Calculated properties

At the RPBE//rev-vdW-DF2 level, the reaction SiH3Br* → SiH3* + Br* on Si-terminated C54-TiSi2(111) precovered with 17.6 Si per nm² (1.36 nm² cell) (remark: the surface itself rearranges; the layer rearranges into a lower form than its reference; the layer has a lower arrangement that the search missed; counts from the reactant's rearranged layer; the search may have missed a lower arrangement of the layer; the reactant is unbound in this method, so this means little) shows an activation energy from the adsorbed reactant of 0.57 eV.
At the HISS level, near-interfacial H_i defect in an a-ZrO2/a-SiO2 stack (4.6 Å into the amorphous ZrO2 from interface 1, bonded to 1 O at charge +1, bonded to 3 Zr at charge -1) (remark: one site in one model; the H stays a proton, with its electrons on the stack's own atoms; its depth differs with its charge; the same calculation in HSE06 missed its lab check) shows a U_eff (q = 0) of -2.87 eV.